First-principles data

r²SCAN+rVV10 run on Si27C18O45H54 model of organosilicate glass (SiCOH) with a methyl-to-silicon ratio of 2:3, reaction Si-CH3 + HF → Si-F + CH4 of one molecule with one Si-CH3 bond, once the molecule has reacted with one 1.83 Å bond taken as typical, where the attacked silicon was bonded to 3 O and 1 C and the departing carbon to 3 H and 1 Si, making angles of 110°, 110° and 113° with the bond (remark: the glass is a bond-switching model) finished: Bader charge of the attacked Si = 3.27 e, Bader charge of the molecule's F = -0.85 e
r²SCAN+rVV10 run on Si32P4O74 model of phosphosilicate glass with one phosphorus atom per eight silicon atoms, reaction Si-O + H2O → Si-OH + H-O of one molecule with one Si-O bond, at one 1.65 Å bond picked for a low product, with the attacked Si bonded to 4 O, and the leaving O to 1 P and 1 Si at an angle of 130° to the bond, in the product (remark: the glass is a bond-switching model) finished: Bader charge of the attacked Si = 3.26 e, Bader charge of the leaving O = -1.46 e, Bader charge of the molecule's O = -1.47 e, Bader charge of the transferred H = 0.69 e
r²SCAN+rVV10 run on hydrogenated amorphous silicon carbon nitride (SiCN:H) with 39 at.% H (model composition Si36N22C28H54), reaction Si-H + HBr → Si-Br + H2 of one molecule with one Si-H bond, at one 1.5 Å bond picked as typical, with the attacked Si bonded to 1 H, 1 N and 2 C, and the leaving H to 1 Si, in the product (remark: the glass is a bond-switching model) finished: Bader charge of the attacked Si = 2.74 e, Bader charge of the molecule's Br = -0.70 e
r²SCAN+rVV10 run on hydrogenated amorphous silicon carbide (a-SiC:H, 42 at.% H, Si40C44H60 cell), reaction Si-H + H2O → Si-OH + H2 of one molecule with one Si-H bond, at one 1.49 Å bond picked for a low transition state, with the attacked Si bonded to H at 1.49, C at 1.85, C at 1.93 and C at 1.97 Å, and the leaving H to 1 Si, in the product (remark: the glass is a bond-switching model) finished: Bader charge of the attacked Si = 2.83 e, Bader charge of the molecule's O = -1.45 e
r²SCAN+rVV10 run on amorphous SiOCN network in which 11% of the atoms are hydrogen (simulation cell Si40O40N18C10H14), reaction Si-N + H2O → Si-OH + H-N of one molecule with one Si-N bond, at one 1.75 Å bond picked for a low product, with the attacked Si bonded to 2 O and 2 N, and the leaving N to 3 Si at angles of 125° and 126° to the bond, at the transition state (remark: the glass is a bond-switching model) finished: Bader charge of the attacked Si = 3.18 e, Bader charge of the leaving N = -2.14 e, Bader charge of the molecule's O = -1.34 e, Bader charge of the transferred H = 0.54 e
r²SCAN+rVV10 run on fluorosilicate glass (SiOF) with 7% F (modelled as Si36F8O68), reaction Si-F + NH3 → Si-NH2 + HF of one molecule with one Si-F bond, at one 1.58 Å bond picked for a low transition state, with the attacked Si bonded to F at 1.58, O at 1.60, O at 1.61 and O at 1.62 Å, and the leaving F to Si at 1.58 Å, the 1st of 2 such, at the transition state (remark: the glass is a bond-switching model; other bonds change too; the highest of 2 saddles) finished: Bader charge of the attacked Si = 3.23 e, Bader charge of the leaving F = -0.81 e, Bader charge of the molecule's N = -1.55 e, Bader charge of the transferred H = 0.61 e
r²SCAN+rVV10 run on SiO2 in the amorphous state, reaction Si-O + HBr → Si-Br + H-O of one molecule with one Si-O bond, pre-reaction complex at a representative 1.62 Å Si–O bond, attacked Si coordinated by 4 O, leaving O by 2 Si at 128° to that bond (remark: a learned potential made the glass) finished: Bader charge of the attacked Si = 3.27 e, Bader charge of the leaving O = -1.61 e, Bader charge of the molecule's Br = -0.22 e, Bader charge of the transferred H = 0.22 e
r²SCAN+rVV10 run on amorphous Si2N2O, reaction Si-N + HF → Si-F + H-N of one molecule with one Si-N bond, at one 1.75 Å bond picked as typical, with the attacked Si bonded to 1 O and 3 N, and the leaving N to 3 Si at angles of 87° and 134° to the bond, with the molecule beside it, before it reacts (remark: a learned potential made the glass) finished: Bader charge of the attacked Si = 3.13 e, Bader charge of the leaving N = -2.26 e, Bader charge of the molecule's F = -0.80 e, Bader charge of the transferred H = 0.75 e
r²SCAN+rVV10 run on organosilicate glass (SiCOH) with one methyl group to each Si (modelled as Si22C22O33H66), reaction Si-CH3 + H2 → Si-H + CH4 of one molecule with one Si-CH3 bond, at one 1.85 Å bond picked as typical, with the attacked Si bonded to 3 O and 1 C, and the leaving C to 3 H and 1 Si at angles of 110°, 111° and 112° to the bond, in the product (remark: the glass is a bond-switching model) finished: Bader charge of the attacked Si = 3.12 e, Bader charge of the molecule's attacking H = -0.68 e
r²SCAN+rVV10 run on hydrogenated amorphous silicon, with 10% H (modelled as H12Si108), reaction Si-Si + H2 → Si-H + H-Si of one molecule with one Si-Si bond, at one 2.37 Å bond picked for a low transition state, with the attacked Si bonded to 4 Si, and the leaving Si to 4 Si at angles of 84°, 121° and 131° to the bond, at the transition state (remark: a learned potential made the glass; other bonds change too; the highest of 2 saddles; a higher saddle may lie on the way) finished: Bader charge of the attacked Si = 0.47 e, Bader charge of the leaving Si = 0.04 e, Bader charge of the molecule's attacking H = -0.32 e, Bader charge of the transferred H = -0.25 e
r²SCAN+rVV10 run on a-SiO2 (1 OH per 6 Si, Si36O75H6 supercell), reaction Si-OH + H2O → Si-OH + H2O of one molecule with one Si-OH bond, at one 1.6 Å bond picked as typical, with the attacked Si bonded to 4 O, and the leaving O to 1 H and 1 Si at an angle of 126° to the bond, with the molecule beside it, before it reacts (remark: the glass is a bond-switching model; other bonds change too) finished: Bader charge of the attacked Si = 3.26 e, Bader charge of the leaving O = -1.45 e, Bader charge of the molecule's O = -1.32 e, Bader charge of the transferred H = 0.64 e
r²SCAN+rVV10 run on HfSiO4 in the amorphous state, reaction Si-O + H2O → Si-OH + H-O of one molecule with one Si-O bond, at one 1.65 Å bond picked for a low transition state, with the attacked Si bonded to 4 O, and the leaving O to 1 Si and 2 Hf at angles of 102° and 127° to the bond, in the product (remark: a learned potential made the glass; other bonds change too; the attacked bond doesn't fully break) finished: Bader charge of the attacked Si = 3.24 e, Bader charge of the leaving O = -1.40 e, Bader charge of the molecule's O = -1.43 e, Bader charge of the transferred H = 0.68 e
r²SCAN+rVV10 run on H-free a-SiO_xC_y with 9 at.% C (cell composition Si42C10O64), reaction Si-C + H2 → Si-H + H-C of one molecule with one Si-C bond, at one 1.92 Å bond picked as typical, with the attacked Si bonded to 2 O and 2 C, and the leaving C to 4 Si at angles of 100°, 110° and 113° to the bond, with the molecule beside it, before it reacts (remark: the glass is a bond-switching model) finished: Bader charge of the attacked Si = 2.99 e, Bader charge of the leaving C = -2.63 e, Bader charge of the molecule's attacking H = -0.11 e, Bader charge of the transferred H = 0.06 e
r²SCAN+rVV10 run on hydrogenated amorphous silicon nitride (SiN:H) with 20% H (modelled as Si44N62H26), reaction Si-H + CH3OH → Si-OCH3 + H2 of one molecule with one Si-H bond, at one 1.47 Å bond picked for a low transition state, with the attacked Si bonded to 1 H and 3 N, and the leaving H to 1 Si, at the transition state (remark: the glass is a bond-switching model) finished: Bader charge of the attacked Si = 3.03 e, Bader charge of the leaving H = -0.48 e, Bader charge of the molecule's O = -1.30 e, Bader charge of the transferred H = 0.42 e
r²SCAN+rVV10 run on Na2Si2O5 in the amorphous state, reaction Si-O + H2O → Si-OH + H-O of one molecule with one Si-O bond, at one 1.63 Å bond picked as typical, with the attacked Si bonded to 4 O, and the leaving O to 2 Si and 1 Na at angles of 117° and 122° to the bond, before the molecule comes (remark: a learned potential made the glass) finished: Bader charge of the attacked Si = 3.26 e, Bader charge of the leaving O = -1.66 e
r²SCAN+rVV10 run on bridged organosilica glass (SiCOH) with 25% CH2 and 75% O bridges (simulated as Si32C16O48H32), reaction Si-C + HCl → Si-Cl + H-C of one molecule with one Si-C bond, at one 1.87 Å bond picked for a low transition state, with the attacked Si bonded to 2 O and 2 C, and the leaving C to 2 H and 2 Si at angles of 108°, 108° and 120° to the bond, before the molecule comes (remark: the glass is a bond-switching model) finished: Bader charge of the attacked Si = 3.03 e, Bader charge of the leaving C = -1.44 e
r²SCAN+rVV10 run on organosilicate glass (SiCOH) with one methyl group to three Si (modelled as Si30C10O55H30), reaction Si-CH3 + HCl → Si-Cl + CH4 of one molecule with one Si-CH3 bond, at one 1.84 Å bond picked as typical, with the attacked Si bonded to 3 O and 1 C, and the leaving C to 3 H and 1 Si at angles of 107°, 113° and 114° to the bond, before the molecule comes (remark: the glass is a bond-switching model) finished: Bader charge of the attacked Si = 3.15 e, Bader charge of the leaving C = -0.79 e